DFT results

Compound & Symmetry & Case & Method & d_NN(Si–F) at q = +2 [Å] & Si displacement from the ideal lattice site, charge state +2 [Å] & d_NN(Si–F) at q = 0 [Å] & Si displacement from the ideal lattice site, charge state 0 [Å] \\
\hline
rutile MgF2 & P4_2/mnm & Si dopant on a Mg site & HSE06 & 1.70 & 0.00 & 2.06 & 0.03 \\